## Ca3SnSe4 (Pm-3m)
r²SCAN+rVV10 results
formation energy per atom: -1.86 eV atom⁻¹

## ordered Cs<sub>0.25</sub>K<sub>0.75</sub> (P6<sub>3</sub>/mmc)
r²SCAN+rVV10 results
formation energy per atom: 0.01 eV atom⁻¹

## BiSn (I-4m2)
r²SCAN+rVV10 results
formation energy per atom: 0.09 eV atom⁻¹

## ZrTaAs (I4/mmm)
DFT (r2SCAN) results
formation energy per atom: -0.86 eV atom⁻¹